Simulation summary

Q: What does r²SCAN molecular dynamics give for the recoil ejection of Cl from the surface of (100)-oriented molybdenum with 7.6 × 10¹⁴ chlorine atoms/cm² added to its bare surface (individual trajectory of chlorine recoiling perpendicularly outward from the very top of the slab, initial kinetic energy 4.761 eV, 2 Cl–Mo bonds to the surface, 0 K, 0.79 nm² cell)?
A: The ΔE$_{pot}$ at 10.32 fs is 0.78 eV, the ΔE$_{pot}$ at 22.79 fs is 1.93 eV, the ΔE$_{pot}$ at 37.9 fs is 2.84 eV, the ΔE$_{pot}$ at 53.11 fs is 3.37 eV and the ΔE$_{pot}$ at 74.75 fs is 3.69 eV.

Q: What does r²SCAN molecular dynamics give for one impact of a neutral 25 eV Ar atom on α-quartz SiO$_2$(0001) slab carrying 9.7 geminal silanols per nm², onto which 2.8 HCl per nm² were placed (incident normal to the surface, aimed at a point 0.1 Å from the highest Si atom, on a line 1.83 Å from H 1.2 Å above the top and 1.46 Å from H 0.7 Å above the top, slab at 0 K, depths below the host's highest atom, with negative values above it) (remark: the total energy wasn't well conserved; one trajectory, not a mean)?
A: The ΔE$_{pot}$ at 1.2 fs is -0.01 eV, the ΔE$_{pot}$ at 7.1 fs is 0.05 eV, the ΔE$_{pot}$ at 13 fs is 0.31 eV, the ΔE$_{pot}$ at 19 fs is 0.86 eV, the ΔE$_{pot}$ at 25 fs is 1.48 eV and the ΔE$_{pot}$ at 31.1 fs is 2.68 eV.

Task: estimate the r²SCAN molecular dynamics result for the recoil ejection of SiF from the surface of OH/H-terminated Si(100)-(2×1) (one of each per dimer, all OH on the same side of the row) after replacement of 0.8 OH per nm² by F (single trajectory, recoil energy 8.701 eV, whole SiF group kicked along the outward surface normal, 3 Si–Si bonds to the surface, group's Si atom 2.11 Å below the topmost atom, 1.18 nm² cell, 0 K).
Answer: ΔE$_{pot}$ at 8.8 fs 0.97 eV, ΔE$_{pot}$ at 19.3 fs 2.98 eV, ΔE$_{pot}$ at 29.8 fs 4.51 eV, ΔE$_{pot}$ at 44.8 fs 5.42 eV, ΔE$_{pot}$ at 59.8 fs 5.67 eV and ΔE$_{pot}$ at 79.3 fs 6.32 eV

Task: estimate the r²SCAN molecular dynamics result for one impact of a neutral 50 eV Kr atom on adsorbate-free monoclinic HfO$_2$($\bar{1}$11) (normal incidence, impact parameters 0.80 Å to O (1.2 Å deep) and 1.59 Å to Hf (1.2 Å deep), slab at 0 K, depth measured from the topmost host atom, positive inward) (remark: one trajectory, not a mean).
Answer: ΔE$_{pot}$ at 1.2 fs -0.05 eV, ΔE$_{pot}$ at 7.3 fs -0.06 eV, ΔE$_{pot}$ at 13.3 fs 0.13 eV, ΔE$_{pot}$ at 19.4 fs 1.58 eV, ΔE$_{pot}$ at 25.7 fs 7.64 eV and ΔE$_{pot}$ at 33 fs 17.62 eV

Task: estimate the r²SCAN molecular dynamics result for the recoil ejection of O from the surface of Si$_{0.5}$Ge$_{0.5}$(100)-(2×1):H, one H per dimer atom, with an added O areal density of 6.5 nm⁻² (O atom 1.21 Å below the topmost atom, with 2 O-Si bonds to the surface, 12.02 eV recoil along the outward surface normal, 1.22 nm² cell, 0 K, single trajectory).
Answer: ΔE$_{pot}$ at 71.88 fs 9.21 eV and ΔE$_{pot}$ at 99.82 fs 9.98 eV